Calculated properties

hexagonal BiNiCa in P6₃/mmc
functional: r2SCAN+rVV10
density: 7.20 g/cm³
cohesive energy: 3.68 eV/atom
states at Fermi level: 0.507 per eV per atom